Computed values

formula; space group; method; remark; highest zone-center phonon [cm-1]
tetragonal Ti₈Co₃Ag; P4/mmm; PET-OMat-S (machine-learned potential); without LO-TO splitting; 329